Simulation summary

Within DFT (r2SCAN), Co₂Mn (Cmcm, no. 63) is found to have a reflectance at 450 nm of 51 %, a reflectance at 550 nm of 53 %, a reflectance at 633 nm of 54 % and a reflectance at 650 nm of 54 %.